Simulation summary

## gas-phase reaction TaBr4 → TaBr3 + Br
CCSD(T)//PBE0-D3(BJ) results
remark: a ground state's spin is unsure
bond dissociation enthalpy at 298 K: 367.8 kJ mol⁻¹

## gas-phase reaction TiFCl3 → TiCl3 + F
r2SCAN-D4//PBE0-D3(BJ) results
bond dissociation enthalpy at 298 K: 559.7 kJ mol⁻¹

## gas-phase reaction RuCp2 + Si(OH)4 → Ru(OSi(OH)3)Cp + CpH, second reactant: a molecular model of a silanol, in a model with no Si-H; surface modeled: silica
r2SCAN-D4//ωB97X-D3(BJ) results
remark: not checked against measurements; the new group bends back onto the metal, which a surface may not allow
ΔH_rxn at 298 K: 221.7 kJ mol⁻¹

## gas-phase protolysis CuCl + (CH3)2NNH2 → Cu(CH3N(CH3)NH) + HCl
collision-limit rate theory on PW6B95-D3(BJ)//ωB97X-D3(BJ) results
remark: the same calculation in ωB97M-V missed its lab check on rates; no saddle was found, and the real rate may be far lower; the pair may be trapped as a complex
decadic logarithm of an upper limit on the reaction rate constant in cm³ per molecule per second at 100 °C in the high-pressure limit: -24.9
decadic logarithm of an upper limit on the reaction rate constant in cm³ per molecule per second at 200 °C in the high-pressure limit: -21.7
decadic logarithm of an upper limit on the reaction rate constant in cm³ per molecule per second at 300 °C in the high-pressure limit: -19.6
decadic logarithm of an upper limit on the reaction rate constant in cm³ per molecule per second at 400 °C in the high-pressure limit: -18.1

## nitrogen-on-oxygen substitutional defect in InGaZnO₄ (amorphous, low density, 4.75 g/cm³), at an O site originally bonded to Ga at 1.83 Å, Ga at 1.85 Å, Zn at 1.90 Å
DD-PBE0 results
remark: a learned potential made the glass; not checked against measurements, and a related check on crystals missed; one site in one model
energy of reaction of ½N₂ with the oxygen vacancy of charge 0 to give a filled site of charge -1 (Fermi level at the bottom of the conduction band, negative if energetically favourable): -0.02 eV
energy of reaction of ½N₂ with the oxygen vacancy of charge +2 to give a filled site of charge -1 (Fermi level at the bottom of the conduction band, negative if energetically favourable): -2.02 eV

## encounter complex in the gas-phase silyl-transfer reaction between ScBr₃ and SiH₄ yielding Sc(SiH₃)Br₂ and HBr, singlet
ωB97X-D3(BJ) results
hydrogen–bromine distance for the bond that the reaction forms: 3.25 Å
hydrogen-bromine bond order from Mayer analysis for the bond that the reaction forms: 0.00

## amorphous Ga2O3, Ga atom (bonded to 5 O; to 4 O without the defect; 3.90 Å from the defect) at an O vacancy (charge +2; the missing O was bonded to 3 Ga; nearest metals Ga at 2.1 Å, Ga at 2.4 Å, Ga at 3.0 Å, Ga at 3.2 Å and Ga at 3.5 Å)
HSE06 on r2SCAN geometries results
remark: such values missed their lab check; a learned potential made the glass; the structure isn't a minimum in HSE06; includes a lasting rearrangement of the glass
⁷¹Ga quadrupolar coupling constant C_Q: 32.6 MHz

## fluorinated α-Al2O3(0001), with 15.3 F per nm², reaction Al* + 3 F* + 3 CH4(g) → Al vacancy + Al(CH3)3(g) + 3 HF(g) at a top Al atom (originally bonded to 3 O and 3 F), 1.37 nm² cell
r2SCAN+rVV10 results
remark: this method missed its lab check on which materials etch
ΔE_overall per atom removed: 10.83 eV

## the reaction MoOCl3* → MoOCl2* + Cl* on Mo(110)
RPBE//rev-vdW-DF2 results
remark: this method puts whole depositions too far uphill
ΔE_rxn (species adsorbed separately): -0.56 eV

## CoSi₂(111) surface (#225), outer planes as cut: Co/Si/Si/Co at depths of 0.0/0.8/2.3/3.1 Å
r2SCAN+rVV10//rev-vdW-DF2 results
remark: not checked against measurements
specific surface energy (at mid-range chemical potentials): 3.6 J m-2

## H-covered Si(100)-p(2×1) with all dimers doubly occupied (one H per dimer Si), surface Si atom (bonded to H and 2 Si, and to C of the adsorbate; 0.1 Å above the adsorbate-free surface's top heavy atom) beside reacted acetic acid (inserted into a surface Si-Si bond), coverage 0.85 per nm²
r2SCAN+rVV10 results
remark: other products may be lower
silicon–hydrogen bond length: 1.50 Å
smallest bond length d(Si–Si): 2.34 Å
largest bonded Si–Si distance: 2.36 Å
distance from surface Si to the bonded C atom of the adsorbate: 1.96 Å

## amorphous TiO2 with 4.1 OH per nm², reaction Ru(tmm)(CO)3 → Ru(tmm)(CO)2* + CO (Ru(tmm)(CO)3 = tricarbonyl(trimethylenemethane)ruthenium) at a full inhibitor layer of 3-hexyne (bound by hexyne + H* → C6H11*; 2.7 per nm²), less one molecule per cell,, 1.46 nm² cell
rev-vdW-DF2//r2SCAN+rVV10 results
remark: not checked against measurements; an unconfirmed saddle; one patch of a glass that a learned potential made
TS energy relative to separated reactants: 1.10 eV
activation barrier from the adsorbed state: 1.67 eV
ΔE_TS, inhibited minus uninhibited surface, each at its best site: 0.04 eV

## rearranged form of amorphous SiO2 with OH, after adsorbing 2.8 HF per nm², reaction HF(g) → HF(surface, split or whole), 1.45 nm² cell
rev-vdW-DF2//r2SCAN+rVV10 results
remark: not checked against measurements; a rebuilt layer, which a real surface needn't reach; one patch of a glass that a learned potential made
ΔE_r averaged over coverage from 0 to this value: -0.90 eV
mean energy of reaction for raising the coverage from 1.4 per nm² to this value: -0.85 eV

## the reaction C2H2* → CHC* + H* on Si-terminated tetragonal WSi2(112)
rev-vdW-DF2 results
remark: not checked against measurements
ΔE_rxn (species adsorbed separately): -0.38 eV

## bare Ru(0001), C atom (in CH3; bonded to 3 H, and to 3 Ru of the surface) of the adsorbed product of the step OMe* → O* + CH3* (earlier: OMe is adsorbed alone), coverage 0.99 per nm²
PBEsol ΔSCF on r2SCAN+rVV10 geometries results
remark: not checked against measurements; the product may have lower forms
core-level C 1s binding-energy shift (relative to C bonded to 3 H and O in gaseous MeOH, after adding the adsorbate-free surface's work function): -3.07 eV

## clean W(110), reaction Ta(NtBu)(NMe2)3 → Ta(NtBu)(NMe2)2* + NMe2* (Ta(NtBu)(NMe2)3 = (tert-butylimido)tris(dimethylamido)tantalum) at a full inhibitor layer of (dimethylamino)trimethylsilane (bound by SiMe3(NMe2) → SiC5H14N* + ½ H2; 2.0 per nm²), less one molecule per cell,, 1.48 nm² cell
r2SCAN+rVV10 results
transition-state Bader charge of the reacting W atom: 0.40 e
transition-state Bader charge of the reacting Ta atom: 1.93 e
transition-state Bader charge of the reacting N atom: -1.21 e

## NH₃* + I* → NH₂* + HI* on Ru/Si-terminated CsCl-type RuSi(110)
harmonic transition-state theory on r2SCAN+rVV10//rev-vdW-DF2 results
remark: the same calculation in rev-vdW-DF2 missed its lab check on barriers
log10 of the forward rate constant in s⁻¹ at 200 °C, per site at unit coverages: -7.3
log10 of the forward rate constant in s⁻¹ at 300 °C, per site at unit coverages: -4.0
log10 of the forward rate constant in s⁻¹ at 400 °C, per site at unit coverages: -1.6
log10 of the reverse rate constant in s⁻¹ at 300 °C, per site at unit coverages: 11.3

## C (#227), substitutional Re, in its lowest form at each charge
r²SCAN results
charge-state -1 relaxation volume, Fermi level pinned to the valence band edge: 15.0 Å^3
Ω_rel for q = -1 with E_F at the conduction-band minimum: 14.2 Å^3
dΔE_f/dε for (001) in-plane biaxial strain (positive in tension), q = -1, ε_F = 0 at the VBM: -752 meV/%
∂E_form/∂ε for [110] uniaxial loading with free lateral relaxation, tensile strain positive, charge -1, Fermi energy at the VBM: -371 meV/%

## gas-phase DEA channel CH₂FCH₂ + e⁻ → CH₂F + CH₂⁻, parent molecule: 2-fluoroethyl radical
CCSD(T)//ωB97X-D3(BJ) results
remark: not checked against measurements
thermochemical reaction threshold ΔE(0 K): 3.62 eV

## AlRh (#221), shear displacement of 1/2[11̄1] across the (110) slip plane, under 2% tensile biaxial strain in the plane
PBEsol on r2SCAN geometries results
remark: not checked against measurements; the energy rises all the way to the end
γ_usf with in-plane atomic positions held fixed and relaxation along the plane normal: 1403 mJ/m²

## splitting of chemisorbed AlClF₂ into adsorbed AlF₂ and a chlorine adatom on Al-terminated RuAl(100)
harmonic transition-state theory on rev-vdW-DF2 results
remark: this method missed its lab check on barriers
base-10 logarithm of the forward reaction rate constant in s⁻¹ at 200 °C: 4.1
base-10 logarithm of the forward reaction rate constant in s⁻¹ at 300 °C: 5.7
base-10 logarithm of the forward reaction rate constant in s⁻¹ at 400 °C: 6.8
log10 of the reverse rate constant in s⁻¹ at 300 °C, per site at unit coverages: 9.6
log10 of the probability of reaction per surface impingement from the gas at 300 °C: 0.0

## the gas-phase protolysis In(CH3)3 + N2H4 → In(NH2NH)(CH3)2 + CH4
ωB97M-V//ωB97X-D3(BJ) results
ΔH_rxn at 298 K: -44.8 kJ mol⁻¹
reaction free energy ΔG at 100 °C and 1 bar: -33.6 kJ mol⁻¹
reaction free energy ΔG at 200 °C and 1 bar: -30.7 kJ mol⁻¹
reaction free energy ΔG at 300 °C and 1 bar: -28.0 kJ mol⁻¹
reaction free energy ΔG at 400 °C and 1 bar: -25.2 kJ mol⁻¹

## Ti5Si3 (P63/mcm)
RPBE + Boltzmann transport results
remark: the same calculation in r2SCAN missed its lab check
phonon-limited electrical resistivity along a at 295 K: 65.2 μΩ cm
ρ_c(295 K), phonon-limited: 33.2 μΩ cm
phonon-limited electrical resistivity at 295 K, averaged over directions: 49.3 μΩ cm

## gas-phase EI fragmentation pathway TaCl₂Br₂ + e⁻ → TaCl₂Br + Br⁺ + 2e⁻
ωB97M-V//ωB97X-D3(BJ) results
remark: not checked against measurements; a ground state's spin is unsure
thermochemical reaction threshold ΔE(0 K): 15.41 eV